crystal, system, theory, remark, "r(Mo–O) for the bond formed, product structure [Å]"
"Si0.5Ge0.5(100):OH,H with OH on Si and H on Ge in each dimer, alternating sides along the row", "reaction O-H* + MoOCl4 → O-MoOCl3* + HCl, slab cell with a surface area of 1.22 nm²", r2SCAN+rVV10, one random arrangement of the alloy, 1.90
GaN(0001) surface terminated by OH on three quarters of the top Ga and by H2O on the remaining quarter, "reaction O-H* + MoF6 → O-MoF5* + HF, slab cell with a surface area of 1.05 nm²", r2SCAN+rVV10, the polar slab has an unscreened field; the slab has a lower form, 1.78
amorphous-like RuO2 layer on Ru(0001) with 3.8 surface OH per nm² (modelling Ru's native oxide), "reaction O-H* + Mo(NMe2)4 → O-Mo(NMe2)3* + HNMe2 (Mo(NMe2)4 = tetrakis(dimethylamido)molybdenum), slab cell with a surface area of 1.57 nm²", r2SCAN+rVV10, one patch of a glass that a learned potential made, 2.12